Simulation summary

TaCl₅ adsorbed on Mo(110)-(2×1)-O with 0.5 ML O in threefold hollows, coverage 0.89 per nm², intact
functional: r2SCAN+rVV10
remark: at best metastable, as a reacted form is lower in r2SCAN+rVV10
shortest bond from adsorbate Cl to surface Mo: 2.60 Å
shortest bond from adsorbate Ta to surface O: 1.96 Å
largest Δd(Ta-Cl) on adsorption: 0.402 Å

SiCl₂I on Si-terminated Mo₃Si(110)
functional: rev-vdW-DF2
shortest Cl–Mo bond length between adsorbate and surface: 2.74 Å
shortest Si–Mo bond length between adsorbate and surface: 2.45 Å
nearest-neighbor distance from adsorbate Si to surface Si: 2.91 Å
shortest I–Mo bond length between adsorbate and surface: 3.00 Å
max. Cl-Si bond length (adsorbate): 2.23 Å
d_Si–I of the adsorbed species: 2.72 Å